| Compound | Space group | Theory | Electron effective mass [m_e] |
|---|---|---|---|
| SrAgHg2F8 | I-4m2 | r2SCAN | 16.00 |